DFT results

compound & system & method & remark & result \\
\hline
amorphous SiO2 with 4.1 Si-CH3 per nm² & surface C atom (bonded to 3 H, and to F of the adsorbate; 2.0 Å below the adsorbate-free surface's top heavy atom) beside reacted ClF3 (split into ClF (with no bond to the surface), CH3F (with CH3 from the slab, with no bond to the surface) and F (on Si)), coverage 0.69 per nm² & r2SCAN+rVV10 & one small patch, and a learned potential made the glass; other products may be lower & interatomic distance between bonded C and H atoms 1.09 Å; C–F bond length to the adsorbate 1.39 Å \\
clean (0001) surface of cobalt & C atom (bonded to H and 2 C) of intact adsorbed aniline, θ = 1.19 nm⁻² & r2SCAN+rVV10 & - & interatomic distance between bonded C and H atoms 1.09 Å; shortest C–C bond length 1.43 Å; d_max(C–C) 1.44 Å; height z (z = 0 at the top heavy atom of the adsorbate-free surface) 2.0 Å \\
clean α-Al2O3(0001) surface & C atom (bonded to H and 2 C) of intact adsorbed pyrrole, θ = 0.73 nm⁻² & r2SCAN+rVV10 & - & interatomic distance between bonded C and H atoms 1.08 Å; shortest C–C bond length 1.37 Å; d_max(C–C) 1.44 Å; height z (z = 0 at the top heavy atom of the adsorbate-free surface) 2.8 Å \\
Si(100)-p(2×2) (clean, buckled dimers) & C atom (in CH3; bonded to 3 H, and to Si of the surface) of reacted GaMe3 (split into C2H6Ga (on Si) and CH3 (on Si)), θ = 0.85 nm⁻² & r2SCAN+rVV10 & other products may be lower & interatomic distance between bonded C and H atoms 1.09 Å; carbon–silicon bond distance to the surface 1.88 Å; height z (z = 0 at the top heavy atom of the adsorbate-free surface) 1.5 Å \\
Ru(0001)-(1×1)-H with H in all fcc hollows & C atom (in C6H19N2Si, which has no bond to the surface; bonded to 3 H and Si; C-Si 1.84 Å) of reacted SiMe2(NMe2)2 (turned into C6H19N2Si (with H from the slab, with no bond to the surface)), θ = 0.99 nm⁻² & r2SCAN+rVV10 & other products may be lower & interatomic distance between bonded C and H atoms 1.09 Å; height z (z = 0 at the top heavy atom of the adsorbate-free surface) 3.9 Å \\
clean (001)-oriented monoclinic HfO2 surface & C atom (in C2H5S; bonded to 2 H, C and S) of reacted EtSH (split into C2H5S (on Hf) and H (on O)), θ = 0.95 nm⁻² & r2SCAN+rVV10 & the surface is metastable, as it has a lower form; other products may be lower & interatomic distance between bonded C and H atoms 1.09 Å; d_C-C 1.52 Å; interatomic distance between bonded C and S atoms 1.83 Å; height z (z = 0 at the top heavy atom of the adsorbate-free surface) 2.1 Å \\
monoclinic ZrO2(-111) hydroxylated to 4.5 bridged OH groups/nm² & C atom (in C2H5S; bonded to 3 H and C) of the adsorbed product of the step OH* + EtSH → SEt* + H2O, θ = 0.75 nm⁻² & r2SCAN+rVV10 & the product may have lower forms & interatomic distance between bonded C and H atoms 1.09 Å; d_C-C 1.52 Å; height z (z = 0 at the top heavy atom of the adsorbate-free surface) 1.7 Å \\
clean NiAl(110) & C atom (bonded to 3 H and Si; one of 3 alike) of intact adsorbed SiMe3(OMe), θ = 1.08 nm⁻² & r2SCAN+rVV10 & - & interatomic distance between bonded C and H atoms 1.09 Å; interatomic distance between bonded C and Si atoms 1.85 Å; height z (z = 0 at the top heavy atom of the adsorbate-free surface) 3.7 Å \\
bare Mo(110) & C atom (bonded to H, O and C, and to 2 Mo of the surface) of intact adsorbed butanal, coverage 0.89 per nm² & r2SCAN+rVV10 & - & interatomic distance between bonded C and H atoms 1.14 Å; interatomic distance between bonded C and O atoms 1.42 Å; d_C-C 1.51 Å; shortest C(adsorbate)–Mo(surface) bond length 2.26 Å; largest C(adsorbate)–Mo(surface) bond distance 2.35 Å; height z (z = 0 at the top heavy atom of the adsorbate-free surface) 1.7 Å \\
0.25 ML O(fcc)/Ir(111)-(2×2) & C atom (bonded to 2 H and 2 C; 4.1 Å above the adsorbate-free surface's top heavy atom) of intact adsorbed Ru(EtCp)2, θ = 0.98 nm⁻² & r2SCAN+rVV10 & partly dissociated, with a bond stretched by over 18% & interatomic distance between bonded C and H atoms 1.09 Å; shortest C–C bond length 1.49 Å; d_max(C–C) 1.53 Å \\
β-Si3N4(0001) with 6.0 NH2 and 6.0 NH per nm² & C atom (in CH5AlN; bonded to 3 H and Al) of the adsorbed product of the step N-AlMe2* + NH3 → N-AlMe(NH2)* + CH4 (earlier: AlMe3 monomer binds at N-H and loses Me as CH4), coverage 0.67 per nm² & r2SCAN+rVV10 & the product may have lower forms & interatomic distance between bonded C and H atoms 1.10 Å; interatomic distance between bonded C and Al atoms 2.00 Å; height z (z = 0 at the top heavy atom of the adsorbate-free surface) 1.9 Å \\
gaseous tris(dimethylamino)(methyl)silane (SiMe(NMe2)3) & C atom (bonded to 3 H and Si), free molecule & r2SCAN+rVV10 & - & interatomic distance between bonded C and H atoms 1.09 Å; interatomic distance between bonded C and Si atoms 1.87 Å \\
clean (111) surface of rhodium & C atom (bonded to 3 H and C) of intact adsorbed EtSH, θ = 1.01 nm⁻² & r2SCAN+rVV10 & at best metastable, as a reacted form is lower & interatomic distance between bonded C and H atoms 1.09 Å; d_C-C 1.51 Å; height z (z = 0 at the top heavy atom of the adsorbate-free surface) 3.7 Å \\
clean RuAl(110) & C atom (bonded to 2 H, C and S) of intact adsorbed EtSH, θ = 1.00 nm⁻² & r2SCAN+rVV10 & at best metastable, as a reacted form is lower & interatomic distance between bonded C and H atoms 1.09 Å; d_C-C 1.51 Å; interatomic distance between bonded C and S atoms 1.84 Å; height z (z = 0 at the top heavy atom of the adsorbate-free surface) 3.3 Å \\
NiSi(010) (clean surface, Pnma indexing, b = shortest axis) & C atom (bonded to 3 H and N; one of 2 alike) of intact adsorbed SiMe3(NMe2), θ = 0.89 nm⁻² & r2SCAN+rVV10 & the thin slab distorts; the surface is metastable, as it has a lower form & interatomic distance between bonded C and H atoms 1.09 Å; interatomic distance between bonded C and N atoms 1.49 Å; height z (z = 0 at the top heavy atom of the adsorbate-free surface) 2.4 Å \\
bare CoSi2(111), ending in a Si-Co-Si trilayer & C atom (bonded to H, 2 C and Hf; one of 5 alike) of intact adsorbed HfCp(NMe2)3, coverage 0.91 per nm² & r2SCAN+rVV10 & - & interatomic distance between bonded C and H atoms 1.08 Å; shortest C–C bond length 1.40 Å; d_max(C–C) 1.42 Å; interatomic distance between bonded C and Hf atoms 2.64 Å; height z (z = 0 at the top heavy atom of the adsorbate-free surface) 4.6 Å \\